otherwise bare GaN(10-10), reaction N2H4(g) + H* → N2H3* + H2(g) (exchange with a surface group; the molecule's H atom bonds to the surface group's H atom, and the rest of the molecule stays on the surface) at a surface Ga atom, 1.32 nm² surface cell
functional: r2SCAN+rVV10
H-H distance at the transition state (a bond that the reaction forms): 0.89 Å
N-H distance at the transition state (a bond that the reaction breaks): 1.61 Å
lower bound on the transition state's imaginary frequency: 353 cm-1